First-principles data

Compound & Space group & Case & Method & Remark & Result \\
\hline
Na3Ag3Sb2 & R-3m & +1% uniaxial strain along [0001] & vdW-DF2 & - & cell volume per atom 29 Å³ per atom \\
As1 Ga1 In1 N1 & No. 160 & under biaxial strain of -1% in the (0001) plane & MACE-MPA-0 (machine-learned potential) & - & cell volume per atom 19 Å³ per atom \\
H1 I2 K1 & No. 15 & - & r2SCAN+rVV10 & - & mass density 3.256 g/cc; mean nearest-neighbour distance 2.209 Å; a 10.80 Å; lattice constant b 5.922 Å; cell parameter along the c axis 10.37 Å; conventional unit cell angle β 115.3 deg \\
F6 Ir1 Sr1 & No. 148 & - & DFT-PBEsol & doubtful & mass density 4.515 g/cc; a 5.781 Å; cell parameter along the c axis 15.01 Å; average distance from the Sr site to its 6 nearest neighbors 2.400 Å \\